GeSi2N4 (space group Pm) by HSE06@PBE => theoretical maximum bandgap in the neighbourhood of the Fermi energy 5.281 eV, theoretical E_LUMO − E_HOMO 5.281 eV
Sn2GeSe6 (space group C2/m) by revPBE+D3(BJ) => theoretical maximum bandgap in the neighbourhood of the Fermi energy 0.220 eV, theoretical E_LUMO − E_HOMO 0.220 eV
2H-CuInO2, V_Cu⁰ defect, 32-atom cell by WC => theoretical maximum bandgap in the neighbourhood of the Fermi energy 0.553 eV, theoretical E_LUMO − E_HOMO 0.000 eV
LiH2N (space group C2), S_N defect, 1 in 8 by PBE0@PBE (remark: doubtful) => theoretical maximum bandgap in the neighbourhood of the Fermi energy 2.681 eV
LuF3 (space group P-3m1), Sr substituting for Lu, 1 in 9 by GGA-PBE => theoretical maximum bandgap in the neighbourhood of the Fermi energy 7.414 eV, theoretical E_LUMO − E_HOMO 0.000 eV
4H-ZnS, Zn_i⁰ defect, 32-atom cell by HSE06@PBE => theoretical maximum bandgap in the neighbourhood of the Fermi energy 1.470 eV, theoretical E_LUMO − E_HOMO 0.811 eV [lab value: undoped ZnS (4H, P63mc): band gap 3.85 eV]
CrSi2 (space group P6422) by DFT-LDA => theoretical maximum bandgap in the neighbourhood of the Fermi energy 0.298 eV, theoretical E_LUMO − E_HOMO 0.298 eV [lab value: band gap 0.35 eV (C40, single crystal)]
ZnTe (space group I-4m2), Zn_Te⁰ defect, under -1% of biaxial strain in the (001) plane, 32-atom cell by PBE0 => theoretical maximum bandgap in the neighbourhood of the Fermi energy 2.252 eV, theoretical E_LUMO − E_HOMO 2.252 eV [lab value: undoped ZnTe (F-43m): band gap 2.2 eV (approximate)]
Hf2ZrS6, atomically thin sheet by GGA-PBEsol => theoretical maximum bandgap in the neighbourhood of the Fermi energy 1.067 eV, theoretical E_LUMO − E_HOMO 1.067 eV
Si2CSn (space group R3m), neutral Sn vacancy, 28-atom cell by HSE (remark: doubtful: the moment doesn't fit the electron count, so bands are partly filled on this k-mesh) => theoretical maximum bandgap in the neighbourhood of the Fermi energy 0.268 eV, theoretical E_LUMO − E_HOMO 0.000 eV, total magnetic moment per cell 2.995 μB, maximum local spin moment 0.365 μB
CdZnS2 (space group P3m1), I_S defect (next to 1 Cd and 3 Zn), 5.56% I by DFT-LDA => theoretical maximum bandgap in the neighbourhood of the Fermi energy 1.466 eV, theoretical E_LUMO − E_HOMO 0.000 eV
MgZrN2 (space group R-3m), In substituting for Mg, 1 in 7 by PW91 => theoretical maximum bandgap in the neighbourhood of the Fermi energy 1.163 eV, theoretical E_LUMO − E_HOMO 0.000 eV
InGa3Al2N6 (space group P-4m2), Hg substituting for In, 1 in 4 by revPBE (remark: doubtful) => theoretical maximum bandgap in the neighbourhood of the Fermi energy 1.177 eV
GeBi2Te4, Cd_Bi defect (site 2 of 2) in a sheet, 1 in 8 by r²SCAN => theoretical maximum bandgap in the neighbourhood of the Fermi energy 0.915 eV, theoretical E_LUMO − E_HOMO 0.000 eV
HfZr3O8 (space group I-42m) by HSEsol => theoretical maximum bandgap in the neighbourhood of the Fermi energy 5.723 eV, theoretical E_LUMO − E_HOMO 5.723 eV
hexagonal GaN, Ga_N⁰ defect, under +0.75% of biaxial strain in the (0001) plane, 36-atom cell by HSEsol => theoretical maximum bandgap in the neighbourhood of the Fermi energy 0.976 eV, theoretical E_LUMO − E_HOMO 0.283 eV, total magnetic moment per cell 2 μB, maximum local spin moment 0.232 μB [lab value: undoped GaN (2H, P63mc): band gap 3.4 eV]
SiO2 (space group C2), H_O defect (site 4 of 5), 1 in 16 by GGA-PBE => theoretical maximum bandgap in the neighbourhood of the Fermi energy 3.610 eV, theoretical E_LUMO − E_HOMO 0.663 eV [lab value: undoped SiO2 (phase not stated): band gap 9.0 eV (indirect)]
K2Te (space group Immm), Sb_Te defect, under +1% of biaxial strain in the (110) plane, 1 in 8 by HSE06@PBE => theoretical maximum bandgap in the neighbourhood of the Fermi energy 0.941 eV, theoretical E_LUMO − E_HOMO 0.847 eV, total magnetic moment per cell 1 μB, maximum local spin moment 0.251 μB
Hf2ZrS2Se4 (space group Cm) by r2SCANh => theoretical maximum bandgap in the neighbourhood of the Fermi energy 1.453 eV, theoretical E_LUMO − E_HOMO 1.453 eV
wurtzite AlN (space group P63mc), As_N defect, 1 in 18 by GGA-PBEsol => theoretical maximum bandgap in the neighbourhood of the Fermi energy 2.654 eV, theoretical E_LUMO − E_HOMO 2.654 eV [lab value: undoped AlN (wurtzite, P63mc): band gap 6.2 eV (300 K, direct)]
InGaSe2 (space group P3m1) by PBE+D3(BJ) => theoretical maximum bandgap in the neighbourhood of the Fermi energy 0.324 eV, theoretical E_LUMO − E_HOMO 0.324 eV
Ag2GaAlS4 (space group I-4), neutral S vacancy, 32-atom cell by HSE06@PBE => theoretical maximum bandgap in the neighbourhood of the Fermi energy 2.294 eV, theoretical E_LUMO − E_HOMO 2.294 eV
CuPt-ordered InAlP2 (space group R3m), Mg_Al defect, 1 in 7 by GGA-PBE => theoretical maximum bandgap in the neighbourhood of the Fermi energy 1.553 eV, theoretical E_LUMO − E_HOMO 0.000 eV [lab value: Al0.5In0.5P (alloy, F-43m): smallest direct gap 2.61 eV (film, 6e+17 carriers per cm³, p-type cladding layer in laser structure, photoreflectance)]
YSc2N3 (space group P2/m), Y_Sc⁰ defect (site 1 of 3), 24-atom cell by HSE => theoretical maximum bandgap in the neighbourhood of the Fermi energy 0.936 eV, theoretical E_LUMO − E_HOMO 0.936 eV